DFT results

When trirutile magnesium tantalate (+1.5% uniaxial strain along [110]) is calculated with DFT-r2SCAN, the hole effective mass (harmonic mean over directions) is 2.067 m₀, the ΔE vs. the undeformed cell is 2.912 meV/atom and the uniaxial stress σ (positive in tension) is 5.399 GPa.

We ran rev-vdW-DF2 on NbMoS2Se2 (space group R3m) and found that its density of electronic states g(E) within roughly 0.2 eV on either side of the Fermi level is 0.484 states/eV per atom.

We ran DFT-PBEsol on BaCuNiF6 (space group C2) and found that its highest spin magnetic moment among all atomic sites is 1.751 Bohr magnetons.

We ran MS1 on Fe3Ni (space group P2/m) (-1% uniaxial strain along [100]) and found that its density of electronic states g(E) within roughly 0.2 eV on either side of the Fermi level is 0.655 states/eV per atom, its mean Fermi velocity ⟨v_F⟩ is 3.808 10⁵ m/s, its near-E_F spin polarization is -47.34 % and its highest spin magnetic moment among all atomic sites is 2.614 Bohr magnetons.